Simulation summary

- hexagonal La2O3 [P-3m1], Y on La's site next to Y on La's site, charge +1, spin 1/2, about Cs symmetry, nucleus: La with 7 O at 2.33 to 2.93 Å, 2.93 Å from the atom with the most spin: PBEsol on HSE06 geometries (remark: the isotropic part lacks core polarization) ¹³⁹La isotropic hyperfine coupling constant -2.23 MHz, ¹³⁹La dipolar hyperfine term A_dip (A∥ = A_iso + 2A_dip) 3.18 MHz
- amorphous oxide of In and Ga in the atomic ratio 1:1, O atom (bonded to 2 In and 1 Ga at 1.85 to 2.10 Å), pristine structure from quench run 7: r2SCAN with semicore states (remark: such values missed their lab check; a learned potential made the glass) ¹⁷O quadrupolar coupling constant C_Q 4.06 MHz
- zinc-blende SiGe, oxygen–gallium complex (O_i–Ga_Si), an ordered alloy, charge -1, Cs symmetry, local vibrational mode: the 2nd highest of 3: RPBE at r2SCAN's lattice harmonic vibrational frequency (64-site supercell, single k-point) 484 1/cm
- HF/HCl-induced Si–N scission in Si(CH3)2(NH2)-NHSiH3 (a cluster mimicking SiCN) in aqueous medium, 1 M pre-complexed etchant, +3 explicit H2O, associative route: ωB97M-V/SMD//B3LYP-D4 (remark: this method missed its lab check; ωB97M-V's Si-N barriers are far below those from measured etch rates) gas-phase electronic contribution to the activation free energy at 25 °C 75.8 kJ/mol, implicit solvation term in ΔG‡ (25 °C) -49.5 kJ/mol, zero-point correction to the Gibbs free energy barrier at 25 °C 1.7 kJ/mol, thermal enthalpy correction to ΔG‡ (excluding ZPE) at 25 °C -5.0 kJ/mol, ΔG‡ − ΔH‡ at 25 °C (entropic term, −TΔS‡) 10.8 kJ/mol
- rhombohedral Sb2Te3 [R-3m], Li on Sb's site, in the growth that favours it most, with chemical potentials relative to the elements of -1.77 eV for Li and -0.33 eV for Sb: r2SCAN+rVV10 with HSE06 band edges + a hydrogenic model with r2SCAN's band mass (remark: an unsure finite-size correction; not checked against measurements) formation energy E_f of the defect with charge 0 for a Fermi level at the top of the valence band 0.12 eV, formation energy E_f of the defect with charge -1 for a Fermi level at the top of the valence band 0.13 eV
- gallium nitride, tin–manganese complex (Sn_Ga–Mn_Ga), total magnetic moment 3 μB for q = +2 and 4 μB for q = +1: DD-r2SCAN (remark: the pair isn't bound at some charges; such barriers missed their lab check, and real ones can be far lower) Marcus barrier for conduction-band electron capture by the +2 charge state 2.36 eV, non-radiative hole-capture barrier by Marcus theory, starting from charge state +1 0.00 eV
- decomposition of surface-bound MoCl5 to surface-bound MoCl4 and Cl on Mo(321) with 5.4 coadsorbed Al atoms per nm², cell cross-section 1.11 nm^2: r2SCAN+rVV10//rev-vdW-DF2 (remark: the same calculation in rev-vdW-DF2 missed its lab check on clean surfaces' barriers; the top lies below the separated reactants or products) E_a,app (from the gas-phase reactant) -5.23 eV
- amorphous HfO2 on amorphous SiO2, O atom (bonded to 1 H at 0.98 Å, 1 Si at 1.66 Å and 1 Hf at 2.35 Å; bonded to the added H; 0.7 Å into the amorphous SiO2 from the interface) at interstitial H (charge +1; 0.9 Å into the amorphous SiO2 from the interface) in a stack: r2SCAN ΔSCF on HSE06 geometries (remark: atoms' shifts narrowly missed their lab check; one small model of the interface) O 1s core-level shift relative to the same atom in the defect-free structure 2.97 eV
- rhombohedral perovskite LAO, interstitial carbon atom, minimum-energy geometry along the jump path: r²SCAN (remark: rough, as the host's stress is far from linear; a rival form or path lies close; not checked against measurements) relaxation volume (charge state -2, electron reservoir at the VBM) 19.0 Å3, relaxation volume in charge state -2 with the Fermi level at the conduction band minimum 20.9 Å3
- bare β-Si3N4(10-10), surface N atom (bonded to 2 Si, and to In of the adsorbate; level with the adsorbate-free surface's top heavy atom; one of 2 alike) beside reacted InMe3 (split into CH3In (on N) and 2 × CH3 (on Si)), coverage 0.76 per nm²: r2SCAN on r2SCAN+rVV10 geometries (remark: other products may be lower) Bader atomic charge q(N) in the electronic ground state -2.09 e, net Bader charge of the core-ionized nitrogen atom, core-hole charge included -1.61 e
- bare cubic TaN(100), distorted, surface N atom (bonded to 5 Ta, and to Ti of the adsorbate; 0.6 Å below the adsorbate-free surface's top heavy atom) beside intact adsorbed TiCl4, coverage 0.65 per nm²: RPBE ΔSCF on r2SCAN+rVV10 geometries (remark: its lab check passed, but had no case like this; the thin slab distorts; the surface is metastable, as it has a lower form; the slab is probably too thin, so it may be 0.4 eV off) N 1s BE (vs. E_F, one-point calibration to experiment) 398.14 eV, N 1s chemical shift referenced to the substrate's own N 1s line -0.31 eV
- bare (0001)-oriented cobalt surface, O atom (in CO; bonded to C) of reacted COS (split into CO (on Co) and S (on Co)), surface concentration Γ = 1.19 nm⁻²: r2SCAN ΔSCF on r2SCAN+rVV10 geometries (remark: not checked against measurements; other products may be lower) O 1s BE shift (after adding the work function of the surface without adsorbates, reference: O attached to C in COS vapor) -4.65 eV, O 1s BE shift, initial-state part (adsorbate-free surface WF added, reference: O bonded to C in gas-phase COS) -0.59 eV, O 1s BE shift due to final-state effects, referenced to O bound to C in COS vapor (WF of the adsorbate-free surface added to the BE) -4.06 eV
- amorphous In2O3, nearest metal to an H on metal at interstitial H (charge -1): HSE06 ΔSCF on r2SCAN geometries (remark: not checked against measurements; a learned potential made the glass; without the cell's charged background, about 0.2 eV higher per unit of positive charge; some sites aren't minima in HSE06; some sites include a lasting rearrangement of the glass; most sites probably have a lower form) mean In 3d core-level binding-energy shift over 28 In sites (relative to the In mean in the defect-free film) -0.16 eV, minimum In 3d core-level binding-energy shift over 28 In sites (relative to the In mean in the defect-free film) -0.54 eV, highest In 3d core-level shift among 28 In sites, relative to the mean In 3d binding energy of the defect-free film 0.32 eV, In 3d core-level binding energy shift relative to the In average in the defect-free film, averaged over the 8 sites bonded to 4 O and 1 H -0.10 eV, In 3d core-level binding energy shift relative to the In average in the defect-free film, averaged over the 16 sites bonded to 5 O and 1 H -0.24 eV, In 3d core-level binding energy shift relative to the In average in the defect-free film, averaged over the 3 sites bonded to 6 O and 1 H 0.02 eV
- O on N's site near the interface of Al2O3 on GaN(0001), 3.5 Å into the GaN from interface 2, the N face, (000-1), of GaN against Al2O3, at a site bonded to 4 Ga: r²SCAN (remark: one site in one model; shallow levels aren't counted) charge state stable throughout the band gap of GaN 1 e
- NH2/H-terminated AlN(10-10) (one NH2 on each surface Al, one H on each surface N), band of the antisymmetric Al-N stretch of NH bonded to three Al (one mode per cell) at the reacting site after the step N-H* + HfCl4 → N-HfCl3* + HCl, supercell cross-section 0.9 nm²: GGA-PBEsol (remark: not checked against measurements; the product may have lower forms; less sure, as it couples to atoms that were held; rough, from few k-points) in-plane infrared intensity I_x + I_y per cell 63 km/mol
- one F atom replacing one O atom in amorphous In-Zn oxide (In:Zn atomic ratio 1:2), O site, d(O–Zn) = 1.92, 1.99, 2.06 Å and d(O–In) = 2.28 Å in the defect-free cell: HSE06 (remark: a learned potential made the glass; not checked against measurements; one site in one model; includes a lasting rearrangement of the glass) Fermi level, counted upwards from the conduction band minimum, at which the ion takes two electrons and parts into a neutral O vacancy and a distant ion (charge +1) 0.89 eV
- non-polar Pbcn phase of HfO2 with 6.25% of the cations replaced by Si and 6.25% by Ti, 0 GPa, Hf28Si2Ti2O64 quasirandom supercell, single configuration: GGA-PBEsol (remark: not checked against measurements) smallest of the three pseudocubic lattice parameters 4.857 Å, intermediate pseudocubic lattice constant 5.120 Å, longest pseudocubic lattice parameter 5.607 Å
- Mo-doped Zn2SnO4 (P4122) with 6.25% of the Sn sites substituted (7.7×10²⁰ cm⁻³), periodic neutral impurities, r2SCAN lattice of the undoped host, spin-orbit coupling neglected: r²SCAN (remark: not checked against measurements) proportion of the CBM wavefunction residing on Mo 0.8 %, minority-minus-majority spin splitting of the conduction band minimum (CBM) 0.008 eV
- elementary step CH2NC* → CHNC* + H* at the Al/Ru-terminated (110) surface of RuAl: harmonic transition-state theory on RPBE//rev-vdW-DF2 (remark: the barrier may be far too high, as the path may not begin at the reactant's lowest pose) 200 °C forward rate constant, log10(k/s⁻¹) 5.9, 300 °C forward rate constant, log10(k/s⁻¹) 7.0, 400 °C forward rate constant, log10(k/s⁻¹) 7.7, log10 of the reverse rate constant in s⁻¹ at 300 °C, per site at unit coverages 7.4
- oxygen vacancy near the SiO2/GaN(1-100) interface, site in the amorphous SiO2 film, 0.7 Å off interface 1, bonds to 1 gallium and 1 silicon: HSE06 (remark: one site in one model; this method missed its lab check) thermodynamic transition level ε(+1/0) relative to the valence band maximum of amorphous SiO2 2.12 eV, depth of the (+1/0) defect level below the conduction band edge of amorphous SiO2 5.35 eV
- bixbyite-type Y2O3(111) with 9.3 HBr per nm² adsorbed on the clean surface, 1.94 nm^2 surface supercell: HSE06//r2SCAN+rVV10 (remark: a rebuilt layer, which a real surface needn't reach) valence band maximum of the slab's upper half relative to vacuum -7.62 eV, CBM of the slab's upper half vs. vacuum -2.34 eV
- the gas-phase dissociative ionization e⁻ + MgCp(SiMe3) → MgCp⁺ + SiMe3 + 2 e⁻: PBE0-D3(BJ)//ωB97X-D3(BJ) (remark: not checked against measurements) 0 K thermochemical threshold energy 8.98 eV
- bare Pt(111), reaction MoCl5 → MoCl4* + Cl* (dissociative adsorption), 1.07 nm² cell: transition-state theory on r2SCAN+rVV10 (remark: this method missed its lab check on barriers; its electronic state is in doubt) common logarithm of the rate constant in s⁻¹ for the adsorbed reactant to cross the barrier at 100 °C 10.5, common logarithm of the rate constant in s⁻¹ for the adsorbed reactant to cross the barrier at 200 °C 11.0, common logarithm of the rate constant in s⁻¹ for the adsorbed reactant to cross the barrier at 300 °C 11.4, common logarithm of the rate constant in s⁻¹ for the adsorbed reactant to cross the barrier at 400 °C 11.6
- amorphous Ga-Zn oxide (Ga:Zn = 5:1), Ga atom (neighbours O at 1.88, 1.89, 1.93 and 1.98 Å; H at 1.68 Å; nearest metal Ga at 2.78 Å; 1.68 Å from the defect) at interstitial H (charge -1; as H on metal; nearest metals Ga at 1.7 Å, Ga at 1.8 Å, Ga at 2.8 Å, Ga at 3.0 Å and Ga at 3.6 Å): HSE06 ΔSCF on r2SCAN geometries (remark: not checked against measurements; a learned potential made the glass; usually not the lowest form at this charge; includes a lasting rearrangement of the glass; without the cell's charged background, about 0.2 eV higher per unit of positive charge) Ga 2p core-level shift (CLS) from the mean Ga binding energy in the pristine film -0.31 eV
- tetragonal MoSi2(110) ∥ wurtzite AlN(000-1) (N-terminated) coincidence interface with Cu on an Mo site, one solute atom per 0.71 nm², with AlN strained -2.8% and -3.1% to fit a 4:9 surface-cell match at 0.1° rotation: GGA-PBEsol (remark: the same calculation in r2SCAN missed its lab check; an idealized interface, with no sites tried inside the AlN; may depend strongly on the coverage; the conductor would break within itself first; the fracture surfaces are metastable; includes a transfer of charge that parted faces wouldn't have) Rice-Wang change in work of separation per solute atom, solute on the AlN fracture surface (negative if embrittling) -2.14 eV
- clean anatase TiO2(101) surface, N atom (bonded to H and 2 C; donating an H bond to O) of intact adsorbed pyrrole, surface concentration Γ = 0.86 nm⁻²: r2SCAN+rVV10 length of the N–H bond 1.01 Å, d_min(N–C) 1.36 Å, largest bonded N–C distance 1.37 Å, H···O distance as donor D in D–H···O 2.11 Å, vertical position with respect to the top non-H surface atom prior to adsorption 2.1 Å
- W(110)/a-Al2O3/W(110) MIM structure with 6.2 added oxygen atoms per nm², O vacancy (3.8 Å into the amorphous Al2O3 from the electrode's outer plane; nearest its centre are O at 1.5 Å, Al at 1.9 Å and Al at 2.2 Å) in a stack: PBEsol on r2SCAN geometries (remark: atoms' shifts narrowly missed their lab check; one small model of the interface; the stack has a lower, rebuilt form; includes a wider rearrangement of the stack; a lower structure may be missing) initial-state ΔBE(O 1s) due to the defect (single atom, higher ΔBE of 2 site types 2.6 Å from defect center) 1.14 eV, defect-induced initial-state O 1s CLS of a single atom at 2.7 Å from the centre of the defect 0.80 eV, initial-state ΔBE(O 1s) due to the defect (single atom, lower ΔBE of 2 site types 3.1 Å from defect center) -0.16 eV, initial-state ΔBE(O 1s) due to the defect (single atom, higher ΔBE of 2 site types 3.1 Å from defect center) 0.52 eV, defect-induced initial-state Al 2p CLS of a single atom at 3.2 Å from the centre of the defect 0.35 eV, initial-state ΔBE(O 1s) due to the defect (single atom, lower ΔBE of 2 site types 3.2 Å from defect center) 0.21 eV
- Pt(CH3)2(CO)2 adsorbed on Si-terminated PtSi(011) (axes b < a < c) precovered with 5.7 Cl per nm², 1.58 nm² cell: rev-vdW-DF2 (remark: this method missed its lab check on clean surfaces; the surface itself rearranges; it may split as it lands; it binds differently on the clean surface) shift in adsorption energy vs. the clean surface (positive if weaker) 0.96 eV
- 2H-molybdenum disulphide, hydrogen–selenium complex (H_i–Se_S), 2H phase, experimental lattice parameters, -1 charge state, Cs symmetry: RPBE H-S bond distance at the defect site 1.466 Å
- the aqueous equilibrium [Sn(C2H3O2)(OH)3(H2O)2] + C2H4O2 ⇌ [Sn(C2H3O2)2(OH)2(H2O)2] + H2O, ligand, in any protonation state: acetate: ωB97M-V/SMD//B3LYP-D4 with 12 explicit outer waters plus a DLPNO-CCSD(T) correction found without them (remark: not checked against measurements, and ωB97M-V/SMD's mean absolute error on binding constants is 2.5 log units) log K at 25 °C 0.2
- hydroxylated monoclinic HfO2(001) slab carrying 7.6 bridging OH groups per square nanometer, gain peak (mostly the O-H stretch of weakly hydrogen-bonded OH bonded to two Hf; the higher in wavenumber of 2 such) in the infrared difference spectrum (after less before, reacting groups only, field normal to the surface, 20 cm-1 line width) of the step O-H* + (O)2HfCl2* → (O)3HfCl* + HCl (earlier: HfCl4 binds at O-H and loses Cl as HCl, then the grafted group loses Cl as HCl to another O-H; one surface proton had also moved), supercell cross-section 1.1 nm²: r2SCAN+rVV10 (remark: not checked against measurements; the product may have lower forms) IR intensity gained per cell (single-line equivalent at equal height) 22 km/mol
- gaseous AsMe2(tBu), name: (tert-butyl)dimethylarsine: binary-encounter-Bethe (BEB) theory on G0W0 levels//ωB97X-D3(BJ) (remark: not checked against measurements) peak position of the electron-impact ionization cross section 68 eV